Relaxed structures from a DFT study of these cases:
- atomic Cl on the Ta(110) surface; 1.6 Cl atoms/nm²
- subsurface interstitial Cl under the Ta(110) surface; 1.6 Cl atoms/nm²

They can include metastable forms, forms that only their symmetry keeps from distorting, and reference structures, such as a clean host or a free molecule. Many lattices were held, and may come from another functional. Learned potentials proposed many of the starting structures, and made any amorphous part.

A slab (1 Cl and 48 Ta atoms), relaxed in rev-vdW-DF2 with the first 16 atoms held:
49
Lattice="8.0841 0 0 -2.6947 7.6218 0 0 0 25.2" pbc="T T F"
Ta 4.042 0 5.5
Ta 6.737 0.953 5.5
Ta 1.347 1.906 5.5
Ta 4.042 2.858 5.5
Ta -1.347 3.811 5.5
Ta 1.347 4.764 5.5
Ta 4.042 5.716 5.5
Ta -1.347 6.669 5.5
Ta 0 0 7.834
Ta 2.695 0.953 7.834
Ta 5.389 1.906 7.834
Ta 0 2.858 7.834
Ta 2.695 3.811 7.834
Ta 5.389 4.764 7.834
Ta 0 5.716 7.834
Ta 2.695 6.669 7.834
Ta 4.037 0.001 10.149
Ta -1.345 3.806 10.15
Ta 4.042 5.716 10.147
Ta 6.736 0.949 10.151
Ta 1.346 1.904 10.153
Ta 4.04 2.859 10.152
Ta 1.349 4.762 10.152
Ta -1.35 6.667 10.151
Ta 0 0 12.501
Ta 2.688 0.952 12.507
Ta 5.383 1.903 12.508
Ta 0.001 2.852 12.508
Ta 2.691 3.806 12.503
Ta 5.384 4.763 12.49
Ta 0 5.71 12.509
Ta 2.695 6.664 12.49
Ta 6.733 0.947 14.832
Ta 4.032 2.858 14.827
Ta 6.721 3.811 14.811
Ta 1.35 4.754 14.828
Ta 4.04 5.714 14.838
Ta -1.351 6.663 14.832
Ta 1.353 7.607 14.811
Ta 1.343 1.899 14.877
Ta 2.738 0.886 17.118
Ta 5.38 1.915 17.051
Ta -0.076 2.877 17.119
Ta 2.728 3.858 17.095
Ta 5.398 4.75 17.085
Ta 0.013 5.71 17.051
Ta 2.681 6.672 17.085
Ta 5.357 7.575 17.068
Cl 1.635 2.312 18.936

A slab (1 Cl and 48 Ta atoms), relaxed in rev-vdW-DF2 with the first 16 atoms held:
49
Lattice="8.0841 0 0 -2.6947 7.6218 0 0 0 25.2" pbc="T T F"
Ta 4.042 0 5.5
Ta 6.737 0.953 5.5
Ta 1.347 1.906 5.5
Ta 4.042 2.858 5.5
Ta -1.347 3.811 5.5
Ta 1.347 4.764 5.5
Ta 4.042 5.716 5.5
Ta -1.347 6.669 5.5
Ta 0 0 7.834
Ta 2.695 0.953 7.834
Ta 5.389 1.906 7.834
Ta 0 2.858 7.834
Ta 2.695 3.811 7.834
Ta 5.389 4.764 7.834
Ta 0 5.716 7.834
Ta 2.695 6.669 7.834
Ta 4.044 0.003 10.14
Ta 6.746 0.953 10.148
Ta 4.04 2.867 10.148
Ta 1.348 1.905 10.154
Ta 6.734 3.807 10.158
Ta 1.339 4.766 10.166
Ta 4.041 5.717 10.154
Ta -1.343 6.661 10.166
Ta 2.705 0.954 12.48
Ta 5.402 1.923 12.491
Ta -0.001 2.845 12.504
Ta 2.678 3.813 12.488
Ta 5.377 4.758 12.504
Ta -0.012 5.7 12.546
Ta 2.692 6.679 12.48
Ta -2.687 7.607 12.488
Ta 4.123 0.115 14.723
Ta 6.789 0.937 14.824
Ta 1.385 1.867 14.781
Ta 4.009 2.903 14.824
Ta 3.993 5.739 14.782
Ta 6.695 3.752 14.882
Ta 1.283 4.741 14.86
Ta -1.348 6.601 14.86
Cl 0.558 6.509 16.672
Ta 2.809 1.197 17.15
Ta 0.144 2.473 17.129
Ta 4.978 4.771 17.129
Ta 2.884 6.857 17.15
Ta 5.479 2.032 17.152
Ta 2.498 3.866 17.163
Ta -2.579 7.454 17.162
Ta -0.638 4.813 17.696

A slab (1 Cl and 48 Ta atoms), relaxed in rev-vdW-DF2 with the first 16 atoms held:
49
Lattice="8.0841 0 0 -2.6947 7.6218 0 0 0 25.2" pbc="T T F"
Ta 4.042 0 5.5
Ta 6.737 0.953 5.5
Ta 1.347 1.906 5.5
Ta 4.042 2.858 5.5
Ta -1.347 3.811 5.5
Ta 1.347 4.764 5.5
Ta 4.042 5.716 5.5
Ta -1.347 6.669 5.5
Ta 0 0 7.834
Ta 2.695 0.953 7.834
Ta 5.389 1.906 7.834
Ta 0 2.858 7.834
Ta 2.695 3.811 7.834
Ta 5.389 4.764 7.834
Ta 0 5.716 7.834
Ta 2.695 6.669 7.834
Ta 1.325 1.874 10.146
Ta 4.084 2.833 10.091
Ta 1.309 4.794 10.091
Ta 4.037 0.005 10.161
Ta 6.728 0.94 10.2
Ta -1.341 3.808 10.161
Ta 4.042 5.716 10.157
Ta -1.356 6.657 10.2
Ta 2.496 3.531 12.174
Ta 5.493 4.809 12.521
Ta 2.703 6.782 12.521
Ta 0.03 0.042 12.605
Ta 2.717 0.882 12.569
Ta 5.391 1.947 12.562
Ta -0.074 2.856 12.57
Ta 0.039 5.731 12.562
Cl 3.43 4.851 13.732
Ta 4.13 0.085 14.996
Ta 6.8 1.132 14.991
Ta 1.409 1.993 14.951
Ta 4.117 2.914 15.023
Ta -1.296 3.922 14.996
Ta 1.375 4.853 15.022
Ta -1.199 6.788 14.991
Ta 4.297 6.076 15.414
Ta 2.788 1.091 17.233
Ta 0.099 2.993 17.233
Ta 0.115 0.163 17.309
Ta 5.486 2.024 17.285
Ta 2.786 3.94 17.274
Ta 0.08 5.847 17.285
Ta 5.552 4.804 17.396
Ta 2.679 6.835 17.396
